Simulation summary

bixbyite yttria, Ge replacing Y complexed with N replacing O, charge 0, on the Y site with 6 O at 2.25 to 2.33 Å, atom: Y with 5 O at 2.17 to 2.41 Å and 1 N at 2.44 Å, 2.4 Å from the defect by HSE06 ΔSCF on r²SCAN geometries (remark: such values missed their lab check, which had only other elements) -> Y 3d binding energy shift with respect to the corresponding site in the pristine bulk -0.34 eV, Y 3d core-level shift with respect to the site-averaged pristine bulk value -0.37 eV
reaction Cu(cyclo[CCHCHCHCH])* → Cu* + cyclo[CCHCHCHCH]* on Al/Cu-terminated θ-CuAl2(101) by harmonic transition-state theory on r²SCAN+rVV10//rev-vdW-DF2 (remark: the same calculation in rev-vdW-DF2 missed its lab check on barriers) -> base-10 logarithm of the forward reaction rate constant in s⁻¹ at 200 °C 5.8, base-10 logarithm of the forward reaction rate constant in s⁻¹ at 300 °C 7.1, base-10 logarithm of the forward reaction rate constant in s⁻¹ at 400 °C 7.9, log10(k_rev/s⁻¹) at 300 °C, per site at unit coverages 6.4
gaseous SnOBr, name: bromooxotin by binary-encounter-Bethe (BEB) theory on G0W0 levels//ωB97X-D3(BJ) (remark: not checked against measurements) -> k_ion (Maxwellian electrons, kBT = 2 eV) 3.3e-16 m³/s, k_ion (Maxwellian electrons, kBT = 3 eV) 2.7e-15 m³/s, k_ion (Maxwellian electrons, kBT = 5 eV) 1.7e-14 m³/s, k_ion (Maxwellian electrons, kBT = 10 eV) 7.9e-14 m³/s
amorphous In-Ga-Zn oxide (In:Ga:Zn = 1:4:1), O atom (bonded to 1 In, 2 Ga and 1 Zn; 3.18 Å from the defect) at an O vacancy (charge 0; the missing O was bonded to 3 Ga; nearest metals Ga at 1.4 Å, Ga at 1.7 Å, Ga at 2.0 Å, Ga at 3.3 Å and Ga at 3.7 Å) by r2SCAN (remark: not checked against measurements; a learned potential made the glass; includes a lasting rearrangement of the glass; with the core hole its sign may differ) -> initial-state O 1s core-level shift (CLS) from the mean O binding energy in the defect-free film 0.10 eV, O 1s binding energy shift without final-state effects, relative to the same atom in the absence of the defect 0.14 eV
gas-phase ligand exchange MoCp2Cl2 + Al(CH3)3 → Mo(CH3)Cp2Cl + Al(CH3)2Cl by PW6B95-D3(BJ)//ωB97X-D3(BJ) (remark: not checked against measurements) -> ΔHr(T = 298 K) -48.6 kJ mol⁻¹
Zr-site co-substituted BaZrO₃ perovskite (1 Y + 1 Nb, 8-f.u. cell), lowest-energy configuration found, zero stress, space group P4/m, pseudocubic axes with a ≤ b ≤ c by PBEsol on r²SCAN+rVV10 geometries (remark: not checked against measurements) -> mean Born effective charge Z*aa of O -2.92 e, average Born effective charge of O along the b axis -2.92 e, mean oxygen Born dynamical charge along c -2.94 e
amorphous phase of In-Ga-Zn-O with 2:3:1 cation stoichiometry, In atom (bonded to 5 O; 3.34 Å from the defect) at an O vacancy (charge +2; the missing O was bonded to 4 In; nearest metals In at 2.2 Å, In at 2.4 Å, In at 2.6 Å, Ga at 2.7 Å and In at 2.8 Å) by r2SCAN (remark: not checked against measurements; a learned potential made the glass; without the cell's charged background, about 0.2 eV higher per unit of positive charge; with the core hole its sign may differ) -> initial-state In 1s core-level shift (CLS) from the mean In binding energy in the defect-free film 0.03 eV, In 1s binding energy shift without final-state effects, relative to the same atom in the absence of the defect 0.22 eV
an adatom of F on free-standing monolayer MoS2 (2H) under 2% biaxial compression by r²SCAN+rVV10 with spin–orbit coupling (remark: such values missed their lab check) -> (+/0) CTL above the VBM 0.43 eV, (+/0) CTL below the CBM 1.49 eV, charge-state transition energy E(+1/0) on the absolute vacuum scale -5.60 eV, (0/-) CTL above the VBM 1.05 eV, (0/-) CTL below the CBM 0.87 eV, charge-state transition energy E(0/-1) on the absolute vacuum scale -4.98 eV
Ru(0001) with no preadsorbed species, band of the bend of CH bonded to two C and two Ru (mixed with the bend of CH bonded to two C and Ru; skeletal bend at CH bonded to two C and two Ru; the lower in wavenumber of 2 such; one mode per cell) at the reacting site before the step C5H5* → C5H4* + H* (earlier: Cp is adsorbed alone), cell area 1.0 nm² by r²SCAN+rVV10 (remark: not checked against measurements) -> surface-normal component of the infrared intensity per cell 6.8 km/mol
vanadium aluminum carbide (V₂AlC) in P6₃/mmc, vacancy-mediated migration of Bi, substitutional on the Al site, paired with V_Al by optB86b-vdW on r²SCAN geometries (remark: not checked against measurements; activation energies built on it missed their lab check) -> migration barrier within the (001) plane 0.84 eV, E_saddle,max (solute hops) − E_min (solute–vacancy pair) 0.46 eV
interstitial H in amorphous In-Ga-Sn-Zn oxide (In:Ga:Sn:Zn = 2:1:1:2), mean over 5 sites with 1 In + 1 Sn + 1 Zn around the hydroxyl's O, Fermi level at the conduction band minimum, against ½H2 by HSE06 (remark: a learned potential made the glass; not checked against measurements) -> ΔEf (charge +1) -0.86 eV
t-phase Hf₀.₅Zr₀.₅O₂ (P42/nmc) doped with 6.25% Al (cation-site basis) and 3.12% F (anion-site basis), zero pressure, one Hf₁₅Zr₁₅Al₂O₆₂F₂ SQS by r²SCAN+rVV10 (remark: this method missed its lab check) -> mean static dielectric constant at fixed strain 45.0, smallest principal static relative permittivity, strain-clamped 18.4, middle principal static relative permittivity at fixed strain 54.8, largest eigenvalue of the static dielectric tensor at fixed strain 61.8
zirconium trialuminide (ZrAl₃) in I4/mmm, D0₂₃ structure, (001)[110] shear, all other stresses relaxed by r2SCAN -> stiffness of the softest long-wavelength acoustic mode at a shear strain of 17.5% 32.6 GPa
t-phase ZrO₂ (P42/nmc) doped with 3.12% Y (cation-site basis) and 1.56% H (anion-site basis), zero pressure, one Zr₃₁YO₆₃H SQS by r2SCAN (remark: not checked against measurements) -> pseudocubic lattice parameter, shortest axis 5.099 Å, bpc (apc ≤ bpc ≤ cpc) 5.099 Å, largest pseudocubic lattice parameter 5.228 Å
a free-standing (100) film of 8 cation layers cut from rock salt (Fm-3m) AlN, 2×2 cell, with 3 H2O taken up on each face per 32 Å² cell by r²SCAN+rVV10 (remark: not checked against measurements; it may have no barrier to the lower form; only metastable) -> layer-averaged cation Bader charge (cation layer 1 from the surface, mean of top and bottom) 2.47 e, layer-averaged cation Bader charge (cation layer 2 from the surface, mean of top and bottom) 2.47 e, layer-averaged cation Bader charge (cation layer 3 from the surface, mean of top and bottom) 2.47 e, layer-averaged cation Bader charge (cation layer 4 from the surface, mean of top and bottom) 2.47 e
amorphous In-Zn oxide (In:Zn = 1:1), In atom (bonded to 4 O; to 6 O without the defect; 2.72 Å from the defect) at an O vacancy (charge +2; the missing O was bonded to 4 In; nearest metals In at 2.3 Å, In at 2.5 Å, In at 2.7 Å, In at 2.8 Å and Zn at 3.1 Å) by r2SCAN (remark: not checked against measurements; a learned potential made the glass; includes a lasting rearrangement of the glass; without the cell's charged background, about 0.2 eV higher per unit of positive charge; with the core hole its sign may differ) -> initial-state In 1s core-level shift (CLS) from the mean In binding energy in the defect-free film 0.59 eV, In 1s binding energy shift without final-state effects, relative to the same atom in the absence of the defect 0.46 eV